Relaxed structures from a DFT study of a neutral Zn atom on Al's site in clean AlSb(110)

They can include metastable forms and reference structures, such as a clean host or a free molecule. Learned potentials proposed many of the starting structures, and made any amorphous part.

A slab (Al53H12Sb54Zn, net moment 1 μB), relaxed in r2SCAN+rVV10 with the first 24 atoms held:
120
Lattice="13.0637 0 0 0 12.3166 0 0 0 32.5" pbc="T T F"
H 2.177 3.626 6
H 6.532 3.626 6
H 10.886 3.626 6
H 2.177 9.784 6
H 6.532 9.784 6
H 10.886 9.784 6
H 0 0.912 6.114
H 4.355 0.912 6.114
H 8.709 0.912 6.114
H 0 7.071 6.114
H 4.355 7.071 6.114
H 8.709 7.071 6.114
Al 0 0 7.404
Al 4.355 0 7.404
Al 8.709 0 7.404
Sb 2.177 4.619 7.404
Sb 6.532 4.619 7.404
Sb 10.886 4.619 7.404
Al 0 6.158 7.404
Al 4.355 6.158 7.404
Al 8.709 6.158 7.404
Sb 2.177 10.777 7.404
Sb 6.532 10.777 7.404
Sb 10.886 10.777 7.404
Al 2.178 2.994 9.538
Al 6.532 2.992 9.535
Al 10.886 2.994 9.537
Al 2.177 9.152 9.537
Al 6.531 9.153 9.538
Al 10.887 9.152 9.536
Sb 0 1.458 9.614
Sb 4.354 1.456 9.615
Sb 8.709 1.456 9.615
Sb 0 7.614 9.616
Sb 4.354 7.616 9.614
Sb 8.709 7.616 9.614
Sb 2.178 4.529 11.734
Sb 6.532 4.53 11.726
Sb 10.886 4.529 11.732
Sb 2.176 10.687 11.731
Sb 6.531 10.688 11.732
Sb 10.887 10.687 11.73
Al 0 6.067 11.774
Al 4.354 6.068 11.771
Al 8.709 6.068 11.77
Al 0 12.227 11.77
Al 4.353 12.226 11.773
Al 8.71 12.225 11.772
Sb 0 1.456 13.934
Sb 4.353 1.453 13.94
Sb 8.709 1.453 13.938
Al 2.177 2.995 13.924
Al 6.531 2.991 13.91
Al 10.886 2.994 13.92
Sb 0 7.61 13.94
Sb 4.354 7.613 13.936
Sb 8.709 7.614 13.933
Al 2.176 9.151 13.919
Al 6.531 9.153 13.921
Al 10.888 9.151 13.917
Sb 2.178 4.528 16.114
Sb 6.53 4.53 16.091
Sb 10.886 4.529 16.108
Al 0.001 6.069 16.112
Al 4.353 6.071 16.105
Al 8.708 6.068 16.099
Sb 2.176 10.687 16.105
Sb 6.53 10.688 16.109
Sb 10.889 10.688 16.102
Al 0.001 12.23 16.102
Al 4.352 12.227 16.11
Al 8.71 12.225 16.106
Sb 0.004 1.463 18.266
Sb 4.353 1.454 18.28
Sb 8.71 1.453 18.274
Al 2.181 3.004 18.313
Al 6.532 2.991 18.273
Al 10.887 2.997 18.299
Sb 0.001 7.615 18.28
Sb 4.351 7.614 18.273
Sb 8.706 7.622 18.261
Al 2.177 9.158 18.297
Al 6.525 9.158 18.302
Al 10.888 9.155 18.29
Sb 6.528 4.54 20.444
Al 8.716 6.075 20.421
Al 8.703 12.226 20.442
Al 13.062 12.233 20.427
Sb 2.18 4.519 20.516
Sb 10.89 4.522 20.494
Al 0.008 6.074 20.451
Al 4.347 6.087 20.453
Sb 2.173 10.676 20.495
Sb 6.524 10.676 20.503
Sb 10.889 10.682 20.48
Al 4.347 12.237 20.457
Sb 4.332 1.504 22.63
Sb 8.703 1.484 22.618
Sb 13.056 1.478 22.598
Sb 0.017 7.621 22.639
Sb 4.374 7.619 22.629
Sb 8.732 7.679 22.571
Al 6.525 3.033 22.666
Al 10.881 3.031 22.738
Al 2.201 9.179 22.742
Al 10.924 9.204 22.728
Al 2.144 3.059 22.79
Al 6.522 9.188 22.757
Al 8.827 5.65 24.239
Al 13.055 5.574 24.318
Zn 4.005 5.691 24.322
Al 0.002 11.766 24.277
Al 4.355 11.766 24.282
Al 8.707 11.756 24.283
Sb 6.45 4.685 24.765
Sb 10.881 4.302 25.109
Sb 2.178 10.502 25.079
Sb 6.532 10.501 25.094
Sb 10.89 10.497 25.078
Sb 2.079 4.258 25.174

A slab (Al53H12Sb54Zn, net moment 0.9 μB), relaxed in r2SCAN+rVV10 with the first 24 atoms held:
120
Lattice="13.0637 0 0 0 12.3166 0 0 0 32.5" pbc="T T F"
H 2.177 3.626 6
H 6.532 3.626 6
H 10.886 3.626 6
H 2.177 9.784 6
H 6.532 9.784 6
H 10.886 9.784 6
H 0 0.912 6.114
H 4.355 0.912 6.114
H 8.709 0.912 6.114
H 0 7.071 6.114
H 4.355 7.071 6.114
H 8.709 7.071 6.114
Al 0 0 7.404
Al 4.355 0 7.404
Al 8.709 0 7.404
Sb 2.177 4.619 7.404
Sb 6.532 4.619 7.404
Sb 10.886 4.619 7.404
Al 0 6.158 7.404
Al 4.355 6.158 7.404
Al 8.709 6.158 7.404
Sb 2.177 10.777 7.404
Sb 6.532 10.777 7.404
Sb 10.886 10.777 7.404
Al 2.177 2.995 9.538
Al 6.532 2.995 9.538
Al 10.887 2.995 9.538
Al 2.177 9.153 9.538
Al 6.532 9.153 9.538
Al 10.886 9.153 9.538
Sb 0 1.457 9.615
Sb 4.354 1.457 9.615
Sb 8.709 1.458 9.614
Sb 0 7.616 9.614
Sb 4.355 7.616 9.614
Sb 8.709 7.616 9.614
Sb 2.177 4.531 11.731
Sb 6.532 4.531 11.73
Sb 10.886 4.531 11.73
Sb 2.177 10.69 11.73
Sb 6.532 10.69 11.73
Sb 10.887 10.69 11.73
Al 0 6.07 11.773
Al 4.354 6.07 11.773
Al 8.709 6.071 11.773
Al 0 12.23 11.775
Al 4.355 12.23 11.775
Al 8.709 12.229 11.774
Sb 0 1.458 13.939
Sb 4.354 1.458 13.939
Sb 8.709 1.459 13.936
Al 2.177 2.999 13.924
Al 6.531 3 13.923
Al 10.887 3 13.923
Sb 0 7.617 13.935
Sb 4.354 7.617 13.935
Sb 8.709 7.618 13.935
Al 2.177 9.158 13.922
Al 6.532 9.158 13.921
Al 10.886 9.158 13.921
Sb 2.177 4.535 16.106
Sb 6.532 4.537 16.105
Sb 10.886 4.537 16.105
Al 0.001 6.077 16.109
Al 4.353 6.077 16.109
Al 8.709 6.079 16.108
Sb 2.177 10.697 16.103
Sb 6.53 10.697 16.103
Sb 10.888 10.697 16.103
Al 0.001 12.241 16.118
Al 4.354 12.241 16.118
Al 8.709 12.237 16.111
Sb 0.005 1.471 18.279
Sb 4.35 1.471 18.279
Sb 8.709 1.469 18.272
Al 2.177 3.029 18.328
Al 6.528 3.011 18.305
Al 10.89 3.011 18.305
Sb 0.002 7.631 18.266
Sb 4.353 7.631 18.266
Sb 8.709 7.63 18.27
Al 2.177 9.176 18.306
Al 6.532 9.172 18.302
Al 10.887 9.172 18.303
Al 0.014 6.08 20.437
Al 4.34 6.08 20.436
Al 8.709 6.088 20.44
Al 8.709 12.244 20.444
Sb 2.177 4.527 20.519
Sb 6.53 4.536 20.492
Sb 10.888 4.536 20.492
Sb 2.177 10.709 20.486
Sb 6.522 10.7 20.487
Sb 10.897 10.7 20.487
Al 0.004 12.28 20.482
Al 4.351 12.28 20.482
Sb 8.709 1.505 22.6
Sb 0.054 1.564 22.614
Sb 4.3 1.564 22.614
Sb 0.004 7.659 22.595
Sb 4.351 7.659 22.595
Sb 8.709 7.666 22.604
Al 6.517 3.034 22.741
Al 10.901 3.034 22.741
Al 2.177 9.218 22.734
Al 6.527 9.214 22.74
Al 10.891 9.214 22.74
Zn 2.177 3.145 22.828
Al 0 11.82 24.243
Al 4.355 11.82 24.243
Al 0.013 5.638 24.305
Al 4.341 5.638 24.305
Al 8.709 5.62 24.272
Al 8.709 11.782 24.269
Sb 2.177 4.445 25.142
Sb 6.533 4.365 25.067
Sb 10.885 4.365 25.067
Sb 6.522 10.537 25.066
Sb 10.896 10.537 25.066
Sb 2.177 10.55 25.051

A slab (Al53H12Sb54Zn, net moment 0.7 μB), relaxed in r2SCAN+rVV10 with the first 24 atoms held:
120
Lattice="13.0637 0 0 0 12.3166 0 0 0 32.5" pbc="T T F"
H 2.177 3.626 6
H 6.532 3.626 6
H 10.886 3.626 6
H 2.177 9.784 6
H 6.532 9.784 6
H 10.886 9.784 6
H 0 0.912 6.114
H 4.355 0.912 6.114
H 8.709 0.912 6.114
H 0 7.071 6.114
H 4.355 7.071 6.114
H 8.709 7.071 6.114
Al 0 0 7.404
Al 4.355 0 7.404
Al 8.709 0 7.404
Sb 2.177 4.619 7.404
Sb 6.532 4.619 7.404
Sb 10.886 4.619 7.404
Al 0 6.158 7.404
Al 4.355 6.158 7.404
Al 8.709 6.158 7.404
Sb 2.177 10.777 7.404
Sb 6.532 10.777 7.404
Sb 10.886 10.777 7.404
Al 2.178 2.995 9.538
Al 6.532 2.995 9.538
Al 10.887 2.995 9.538
Al 2.178 9.153 9.538
Al 6.532 9.153 9.538
Al 10.887 9.153 9.538
Sb 0 1.458 9.614
Sb 4.355 1.458 9.614
Sb 8.709 1.458 9.614
Sb 0 7.616 9.614
Sb 4.355 7.616 9.613
Sb 8.709 7.616 9.614
Sb 2.178 4.531 11.73
Sb 6.532 4.531 11.73
Sb 10.887 4.532 11.73
Sb 2.178 10.69 11.73
Sb 6.532 10.69 11.73
Sb 10.887 10.69 11.729
Al 0.002 6.072 11.775
Al 4.355 6.072 11.774
Al 8.708 6.072 11.775
Al 0.001 12.23 11.773
Al 4.355 12.231 11.775
Al 8.71 12.23 11.774
Sb 0.002 1.461 13.935
Sb 4.355 1.46 13.937
Sb 8.708 1.46 13.936
Al 2.179 3.005 13.927
Al 6.531 3.005 13.927
Al 10.887 3.002 13.924
Sb 0.003 7.617 13.938
Sb 4.355 7.616 13.936
Sb 8.708 7.617 13.938
Al 2.181 9.16 13.924
Al 6.53 9.159 13.924
Al 10.887 9.155 13.918
Sb 2.185 4.54 16.107
Sb 6.526 4.54 16.108
Sb 10.888 4.542 16.103
Al 0.008 6.079 16.114
Al 4.356 6.104 16.134
Al 8.704 6.079 16.114
Sb 2.179 10.696 16.107
Sb 6.531 10.695 16.108
Sb 10.887 10.691 16.101
Al 0 12.235 16.108
Al 4.356 12.241 16.115
Al 8.711 12.235 16.108
Sb 0.002 1.472 18.262
Sb 4.357 1.483 18.268
Sb 8.711 1.472 18.262
Al 2.175 3.029 18.32
Al 6.539 3.029 18.321
Al 10.889 3.016 18.301
Sb 0.009 7.632 18.273
Sb 4.355 7.601 18.311
Sb 8.703 7.632 18.274
Al 2.205 9.158 18.302
Al 6.508 9.157 18.304
Al 10.888 9.164 18.298
Al 0.025 6.08 20.442
Al 8.691 6.08 20.443
Al 0.007 12.253 20.435
Al 4.358 12.259 20.439
Al 8.709 12.253 20.436
Sb 2.211 4.57 20.475
Sb 6.503 4.569 20.476
Sb 10.889 4.553 20.481
Zn 4.359 6.099 20.469
Sb 2.182 10.697 20.488
Sb 6.532 10.697 20.489
Sb 10.889 10.699 20.481
Sb 0.004 1.515 22.596
Sb 4.359 1.529 22.595
Sb 8.714 1.514 22.596
Sb 0.013 7.68 22.598
Sb 4.358 7.69 22.569
Sb 8.703 7.68 22.598
Al 2.176 3.086 22.705
Al 6.544 3.085 22.705
Al 10.891 3.066 22.724
Al 10.89 9.219 22.735
Al 2.199 9.229 22.76
Al 6.518 9.229 22.76
Al 4.361 5.687 24.248
Al 0.007 5.639 24.266
Al 8.713 5.639 24.267
Al 0.007 11.805 24.281
Al 4.36 11.817 24.28
Al 8.715 11.805 24.281
Sb 2.194 4.389 25.047
Sb 6.526 4.389 25.047
Sb 10.892 4.374 25.063
Sb 10.892 10.536 25.069
Sb 2.182 10.56 25.091
Sb 6.538 10.56 25.091

A slab (Al53H12Sb54Zn, net moment 0.5 μB), relaxed in r2SCAN+rVV10 with the first 24 atoms held:
120
Lattice="13.0637 0 0 0 12.3166 0 0 0 32.5" pbc="T T F"
H 2.177 3.626 6
H 6.532 3.626 6
H 10.886 3.626 6
H 2.177 9.784 6
H 6.532 9.784 6
H 10.886 9.784 6
H 0 0.912 6.114
H 4.355 0.912 6.114
H 8.709 0.912 6.114
H 0 7.071 6.114
H 4.355 7.071 6.114
H 8.709 7.071 6.114
Al 0 0 7.404
Al 4.355 0 7.404
Al 8.709 0 7.404
Sb 2.177 4.619 7.404
Sb 6.532 4.619 7.404
Sb 10.886 4.619 7.404
Al 0 6.158 7.404
Al 4.355 6.158 7.404
Al 8.709 6.158 7.404
Sb 2.177 10.777 7.404
Sb 6.532 10.777 7.404
Sb 10.886 10.777 7.404
Al 2.178 2.996 9.537
Al 6.531 2.996 9.539
Al 10.888 2.996 9.539
Al 2.178 9.155 9.539
Al 6.532 9.154 9.538
Al 10.886 9.154 9.538
Sb 0 1.457 9.614
Sb 4.354 1.457 9.615
Sb 8.709 1.459 9.614
Sb 0 7.617 9.614
Sb 4.355 7.617 9.614
Sb 8.709 7.616 9.614
Sb 2.178 4.53 11.725
Sb 6.53 4.531 11.732
Sb 10.889 4.531 11.732
Sb 2.178 10.692 11.731
Sb 6.532 10.692 11.73
Sb 10.887 10.692 11.729
Al 0.003 6.073 11.775
Al 4.353 6.073 11.775
Al 8.71 6.069 11.772
Al 0.001 12.235 11.779
Al 4.355 12.235 11.78
Al 8.71 12.233 11.776
Sb 0.008 1.462 13.942
Sb 4.348 1.462 13.942
Sb 8.71 1.463 13.939
Al 2.179 3.026 13.939
Al 6.527 3.001 13.927
Al 10.894 3.001 13.927
Sb 0.001 7.62 13.938
Sb 4.355 7.619 13.938
Sb 8.71 7.613 13.936
Al 2.178 9.164 13.927
Al 6.534 9.157 13.92
Al 10.886 9.158 13.92
Sb 2.177 4.512 16.134
Sb 6.525 4.54 16.109
Sb 10.895 4.541 16.109
Al 0.028 6.067 16.106
Al 4.331 6.066 16.107
Al 8.711 6.072 16.11
Sb 2.179 10.709 16.102
Sb 6.532 10.695 16.1
Sb 10.889 10.695 16.1
Al 8.711 12.237 16.113
Al 4.362 12.255 16.133
Al 13.061 12.255 16.132
Sb 0.038 1.502 18.262
Sb 4.321 1.501 18.263
Sb 8.712 1.481 18.266
Zn 2.183 3.027 18.313
Al 6.513 2.993 18.298
Al 10.911 2.994 18.297
Sb 0.007 7.626 18.269
Sb 4.352 7.626 18.269
Sb 8.711 7.633 18.267
Al 2.18 9.179 18.295
Al 6.529 9.172 18.298
Al 10.896 9.172 18.298
Al 8.714 6.093 20.438
Al 0.004 12.278 20.414
Al 4.362 12.277 20.415
Al 8.714 12.256 20.433
Sb 2.18 4.526 20.459
Sb 6.526 4.55 20.475
Sb 10.899 4.55 20.475
Al 0.031 6.093 20.451
Al 4.332 6.092 20.452
Sb 2.182 10.715 20.48
Sb 6.533 10.703 20.487
Sb 10.894 10.704 20.486
Sb 0.015 1.53 22.592
Sb 4.349 1.53 22.593
Sb 8.714 1.523 22.596
Sb 0.004 7.682 22.61
Sb 4.361 7.682 22.61
Sb 8.714 7.673 22.605
Al 2.183 3.111 22.731
Al 6.533 3.072 22.726
Al 10.896 3.072 22.725
Al 2.183 9.236 22.732
Al 6.539 9.23 22.742
Al 10.891 9.23 22.741
Al 0.014 5.647 24.287
Al 4.354 5.647 24.287
Al 8.716 5.637 24.28
Al 0.006 11.815 24.268
Al 4.361 11.815 24.268
Al 8.715 11.81 24.276
Sb 2.183 4.381 25.101
Sb 6.535 4.376 25.071
Sb 10.896 4.375 25.071
Sb 6.537 10.55 25.075
Sb 2.183 10.552 25.069
Sb 10.893 10.551 25.075

A slab (Al53H12Sb54Zn, net moment 0.4 μB), relaxed in r2SCAN+rVV10 with the first 24 atoms held:
120
Lattice="13.0637 0 0 0 12.3166 0 0 0 32.5" pbc="T T F"
H 2.177 3.626 6
H 6.532 3.626 6
H 10.886 3.626 6
H 2.177 9.784 6
H 6.532 9.784 6
H 10.886 9.784 6
H 0 0.912 6.114
H 4.355 0.912 6.114
H 8.709 0.912 6.114
H 0 7.071 6.114
H 4.355 7.071 6.114
H 8.709 7.071 6.114
Al 0 0 7.404
Al 4.355 0 7.404
Al 8.709 0 7.404
Sb 2.177 4.619 7.404
Sb 6.532 4.619 7.404
Sb 10.886 4.619 7.404
Al 0 6.158 7.404
Al 4.355 6.158 7.404
Al 8.709 6.158 7.404
Sb 2.177 10.777 7.404
Sb 6.532 10.777 7.404
Sb 10.886 10.777 7.404
Al 6.526 2.994 9.539
Al 10.893 2.994 9.539
Al 2.178 9.156 9.54
Al 6.533 9.152 9.536
Al 10.886 9.153 9.536
Sb 0.006 1.456 9.615
Sb 4.348 1.456 9.615
Sb 8.709 1.459 9.615
Al 2.178 3.016 9.551
Sb -0.001 7.617 9.614
Sb 4.355 7.617 9.615
Sb 8.709 7.612 9.616
Sb 6.524 4.531 11.733
Sb 10.895 4.531 11.732
Sb 2.178 10.7 11.727
Sb 6.531 10.688 11.726
Sb 10.889 10.689 11.726
Sb 2.177 4.504 11.753
Al 0.027 6.059 11.766
Al 4.329 6.058 11.767
Al 8.71 6.062 11.771
Al 4.36 12.247 11.793
Al 8.711 12.23 11.775
Al 13.062 12.247 11.793
Sb 0.037 1.487 13.928
Sb 4.319 1.487 13.928
Sb 8.71 1.467 13.932
Zn 2.18 3.015 13.921
Al 6.511 2.98 13.916
Al 10.911 2.981 13.916
Sb 0.006 7.611 13.933
Sb 4.35 7.611 13.934
Sb 8.71 7.618 13.932
Al 2.179 9.165 13.914
Al 6.528 9.157 13.916
Al 10.895 9.158 13.916
Sb 2.178 4.518 16.069
Sb 6.525 4.544 16.091
Sb 10.897 4.544 16.09
Al 0.03 6.073 16.113
Al 4.33 6.072 16.113
Al 8.712 6.075 16.102
Sb 2.18 10.712 16.094
Sb 6.532 10.7 16.099
Sb 10.892 10.701 16.099
Al 8.712 12.241 16.098
Al 0.001 12.262 16.078
Al 4.361 12.261 16.077
Sb 0.011 1.483 18.258
Sb 4.349 1.482 18.257
Sb 8.712 1.48 18.262
Al 6.53 3.02 18.285
Al 10.895 3.021 18.284
Al 2.181 3.051 18.28
Sb 0.002 7.641 18.266
Sb 4.358 7.641 18.266
Sb 8.712 7.635 18.263
Al 2.181 9.185 18.287
Al 6.536 9.18 18.295
Al 10.89 9.18 18.295
Al 0.007 6.105 20.438
Al 4.355 6.105 20.438
Al 8.713 6.1 20.436
Al 0.005 12.267 20.43
Al 4.357 12.267 20.43
Al 8.713 12.263 20.435
Sb 2.181 4.547 20.495
Sb 6.533 4.547 20.481
Sb 10.892 4.547 20.481
Sb 2.181 10.709 20.483
Sb 6.535 10.709 20.486
Sb 10.89 10.71 20.486
Sb 0.005 1.518 22.606
Sb 4.358 1.518 22.606
Sb 8.713 1.519 22.606
Sb 0.003 7.676 22.61
Sb 4.359 7.676 22.611
Sb 8.713 7.676 22.606
Al 2.181 3.073 22.744
Al 6.535 3.071 22.733
Al 10.891 3.07 22.733
Al 2.181 9.229 22.734
Al 6.536 9.229 22.736
Al 10.89 9.229 22.736
Al 0.007 5.641 24.285
Al 4.357 5.641 24.285
Al 8.713 5.64 24.28
Al 0.003 11.799 24.28
Al 4.36 11.799 24.28
Al 8.714 11.8 24.281
Sb 2.182 4.375 25.091
Sb 6.536 4.374 25.078
Sb 10.891 4.374 25.077
Sb 2.181 10.534 25.078
Sb 6.537 10.534 25.08
Sb 10.89 10.534 25.08
